formula	space group	case	theory	result
Gd2AgZn	P4/mmm	+2% (001) biaxial strain, out-of-plane dimension fixed	SevenNet-0 (machine-learned potential)	strain energy 6.743 meV/atom; mean in-plane stress σ_∥ (positive = tensile) 2.147 GPa
NbPd6Cu	Amm2	under biaxial strain of +1% in the (010) plane	PET-OMAD-S (machine-learned potential)	strain energy 2.904 meV/atom; mean in-plane stress σ_∥ (positive = tensile) 3.215 GPa
Pb4Bi4Se5Te5	Pm	+2.4% (001) biaxial strain, out-of-plane dimension fixed	GFN1-xTB (tight binding)	strain energy 11.59 meV/atom; mean in-plane stress σ_∥ (positive = tensile) 2.481 GPa
cubic TiS2	Fd-3m	-1.6% uniaxial strain along [001]	PET-MAD-S 1.6 (machine-learned potential)	strain energy 1.122 meV/atom; longitudinal stress in uniaxial tension (+) or compression (−) -1.151 GPa